Simulation summary

Within HSE06-D3//r2SCAN+rVV10, clean MgO(100) with adsorbed NO (molecular adsorbate, areal density 0.71 nm⁻²) (remark: not checked against measurements) is found to have an adsorption energy, defined as E(adsorbate/surface) − E(surface) − E(free adsorbate) of -0.24 eV.